First-principles data

According to DFT-HSE06, Fr3KCd2F9 (P-3m1) has a calculated gap of one spin of 6.68 eV. At the DFT-r2SCAN level, genthelvite (Zn4Be3Si3O12S) shows a formation energy of -2.52 eV/atom. According to DFT-r2SCAN, tetragonal Pd7BiAs2 (I4/mmm) has a volume of 17.0 Å³/atom. At the DFT-r2SCAN level, monoclinic CaGaGe (C2/m) shows an electrons per atom (filled shells, Ga 4s) of 1.2, a band centre from the Fermi level (filled shells, Ga 4s) of -6.88 eV, an electrons per atom (filled shells, Ga 4p) of 2.3, a band centre from the Fermi level (filled shells, Ga 4p) of -3.90 eV, an electrons per atom (filled shells, Ge 4s) of 1.5 and a band centre from the Fermi level (filled shells, Ge 4s) of -8.59 eV. According to DFT-r2SCAN, beta-Mg17Al12 has a permittivity at 633 nm (ε1) of -39 and a permittivity at 633 nm (ε2) of 27. According to DFT-r2SCAN, monoclinic Sr2PdSn2 (C2/m) has a shear modulus of 23.9 GPa, a Young's modulus of 61.7 GPa, a Poisson ratio of 0.29, a density of 5.95 g/cm³, a hydrostatic bulk modulus of 48.1 GPa and a universal anisotropy index of 0.36. At the DFT-r2SCAN level, tetragonal SrTiN2 (P4/nmm) shows a gap slope with pressure of -7.3 meV/GPa, a calculated gap slope with log volume of 0.94 eV, a calculated least direct gap slope with log volume of 0.94 eV and a hydrostatic bulk modulus of 129 GPa. According to DFT-r2SCAN, TiNb3 (P4/mmm) has a unscreened plasma energy of free electrons of 6.19 eV, a least unscreened plasma energy over polarisations of 5.82 eV, a lowest plasmon of 10.54 eV, a plasmonic quality −ε1/ε2 at 633 nm of 0.31, a sunlight absorbed by an opaque piece of 32 % and a daylight through a 10 nm film of 26 %.